Formula	Case	Theory	Remark	Bader atomic charge q(Ru) in the electronic ground state [e]	net Bader charge of the core-ionized ruthenium atom, core-hole charge included [e]	Increase in the adsorbate's Bader electron population with the core hole (an overestimate of the charge transfer)
Ru(0001), with a quarter layer of O in hcp hollows (2×2)	Ru atom (in C8H10O2Ru; bonded to 6 C, and to 2 Ru of the surface) of the adsorbed product of the step Ru(dmbd)(CO)3 → Ru(dmbd)(CO)2* + CO* (dmbd = 2,3-dimethylbutadiene), coverage 0.99 per nm²	r2SCAN on r2SCAN+rVV10 geometries	the product may have lower forms	0.61	0.22	1.00